Calculated properties

SiO2 on Si(001) (model 3), O atom (bonded to 2 Si at 1.65 Å with an angle of 129°; 2.7 Å from the defect's centre; 1.0 Å into the Si from the interface) at a Si dangling bond (backed by three Si, a centre of the Pb family) with added OH (charge 0; 0.3 Å into the Si from the interface) in a stack by r2SCAN ΔSCF on HSE06 geometries (remark: atoms' shifts narrowly missed their lab check; one small model of the interface; includes a wider rearrangement of the stack; atoms move off their sites) → defect-induced shift in the O 1s binding energy of the same atom 0.45 eV
clean copper (111) versus OH-terminated amorphous SiO2 (4.1 OH/nm²), initial uptake of tetrakis(ethylmethylamido)hafnium after the inhibitor butanethiol (100 Pa; a layer with a one-molecule gap in each cell wherever it stays), precursor at 10 Pa by transition-state theory on r2SCAN+rVV10 (no better than guessing on published processes) (remark: this method missed its lab check on sticking probabilities; first steps on ideal surfaces, not a film's selectivity; one patch of a glass that a learned potential made; the slab has a lower form; this approach missed its lab check on selectivity; uptake on Cu(111) may be too high; uptake on SiO2 may be too high) → log10 of the Cu(111)/SiO2 uptake rate ratio at 150 °C -28.3, log10 of the Cu(111)/SiO2 uptake rate ratio at 250 °C -24.4
Br atom transfer from adsorbed MoO2Br2 to the Si-terminated (112) surface of tetragonal MoSi2, leaving MoO2Br* by harmonic transition-state theory on rev-vdW-DF2 (remark: this method missed its lab check on barriers) → log10 of the forward rate constant in s⁻¹ at 200 °C 11.5, log10 of the forward rate constant in s⁻¹ at 300 °C 11.7, log10 of the forward rate constant in s⁻¹ at 400 °C 11.8, log10 of the reactive sticking probability at 300 °C 0.0
the reaction Mo(CO)2* → Mo(CO)* + CO* on Mo(321) precovered with 10.8 N per nm², 1.11 nm² cell by optB88-vdW//rev-vdW-DF2 (remark: this method puts whole depositions too far uphill; the surface itself rearranges; the layer rearranges into a higher form than its reference, and a lower one may exist; the layer rearranges into a lower form than its reference; the layer has a lower arrangement that the search missed; the search may have missed a lower arrangement of the layer) → energy of reaction with all species adsorbed separately -0.52 eV
Al(CH3)Cl* fragmentation step giving AlCl* + CH3* on an W(110) slab by r2SCAN+rVV10//rev-vdW-DF2 (remark: this method puts whole depositions too far uphill; a bond is so stretched that an adsorbate may be little more than its pieces) → energy of reaction with all species adsorbed separately -0.36 eV
the reaction Ti(N(CH3)2)2(Cp)* → Ti(N(CH3)2)(Cp)* + N(CH3)2* on N/Ti-terminated TiN(100) by RPBE//rev-vdW-DF2 → activation barrier relative to the adsorbed reactant 0.98 eV
orthorhombic MoN (Pnma), diffusion of interstitial aluminum, axes b < c < a by r²SCAN → QTAIM charge of Al in the ground-state configuration 2.39 e, magnetic moment of the aluminum atom in the minimum-energy configuration 0.0 μB, ΔV_rel (ground state) 14.9 Å³, d_min(Al-N) in the lowest-energy configuration 1.79 Å
hexagonal Rh5B4 (P6_3/mmc) by r²SCAN → cell length a 3.317 Å, length of lattice vector c 20.323 Å; vs observed: a = 3.306, c = 20.394 Å (hexagonal)
the reaction Ti(cyclo[CCHCHCHCH])(Cp)* → Ti(Cp)* + cyclo[CCHCHCHCH]* on Si-terminated TiSi(210) (axes b < c < a) by rev-vdW-DF2 (remark: this method puts whole depositions too far uphill) → energy of reaction with all species adsorbed separately 0.12 eV
Al2O3 layer on the (0001) surface of GaN, O atom (bonded to 3 Al at 1.84 to 1.90 Å; 4.2 Å from the defect's centre; 5.3 Å into the amorphous Al2O3 from the interface at the N face (000-1) of GaN) at an O vacancy (charge +2; 4.8 Å into the amorphous Al2O3 from the interface at the Ga face (0001) of GaN) in a stack by PBEsol ΔSCF on HSE06 geometries (remark: atoms' shifts narrowly missed their lab check; one small model of the interface; the glass has partly ordered; includes a wider rearrangement of the stack) → ΔBE(O 1s) vs. the interior mean of defect-free amorphous Al2O3 0.17 eV, oxygen 1s chemical shift excluding final-state screening, referred to the average photoemission line inside the amorphous Al2O3 film without the defect 0.47 eV, final-state contribution to the O 1s core-level shift relative to the mean line inside defect-free amorphous Al2O3 -0.30 eV
interstitial H near the interface of orthorhombic Hf0.5Zr0.5O2(100) on amorphous SiO2, 4.0 Å into the orthorhombic Hf0.5Zr0.5O2 from interface 2, bonded to 1 O at charge +1, bonded to 2 Hf + 1 Zr at charge -1 by HSE (remark: one site in one model; a metastable level; the H stays a proton, with its electrons on the stack's own atoms; this method missed its lab check) → ε(0/-1) − E_VBM, a-SiO2 3.34 eV, conduction band minimum of amorphous SiO2 minus the (0/-1) charge transition level 4.13 eV
Si(100) (2×1) surface with two H per dimer, one on each dimer atom, reaction Si-H* + MoCl5 → Si-Cl* + MoHCl4 (ligand's swap with surface hydrogen), 1.18 nm² cell by HSE06-D3(BJ)//r2SCAN+rVV10 (remark: not checked against measurements) → energy barrier measured from the adsorbed state 0.70 eV, E_TS − E(separated reactants) -0.30 eV, activation energy of the reverse reaction starting from the adsorbed products 0.65 eV, overall activation energy, largest rise from any state to a later one, with desorption included 0.70 eV
cubic Al (Fm-3m), interstitial-substitutional O-S pair, with S replacing Al and displaced from the ideal lattice site,, 108-site supercell by RPBE on rescaled r2SCAN geometries (remark: not checked against measurements; takes r2SCAN's k-mesh correction, which is too large for this functional; may include binding to the vacancy beside S) → binding energy E_b in the most energetically favorable arrangement identified (positive values indicate attraction) 0.273 eV
CH3 on CO-precovered Rh(111) (6.0 CO/nm²), 1.01 nm² cell by rev-vdW-DF2 → shortest C–Rh bond length between adsorbate and surface 2.11 Å, intramolecular C–H bond length of the adsorbed species 1.10 Å
PbTiO3(001) thin-film capacitor (polar tetragonal P4mm phase) with Ni-terminated NiAl(001) electrodes at zero bias (short circuit), 17 cation planes thick, ending in PbO, CsCl-type NiAl strained to fit the film, abrupt single-domain model, at the interface that the polarization points toward by r2SCAN+rVV10 (remark: not checked against measurements) → interface distance d from the film's terminal cations to the electrode's first atomic layer 2.41 Å, rumpling of the electrode's first atomic plane 0.20 Å, QTAIM charge per unit area on the closer half of the electrode -0.85 e/nm², mean Bader charge q_Bader of the film's outermost O -1.18 e, largest outward offset of the film's O from its terminal cation layer -0.38 Å
orthorhombic NiSi (Pnma), scandium-on-nickel substitution by RPBE (remark: not checked against measurements) → relaxation volume 14.4 Å³, rate of change of formation energy with (001) in-plane biaxial tensile strain -114 meV/%, dE_f/dε (uniaxial stress ∥ [100], tensile ε > 0) -35 meV/%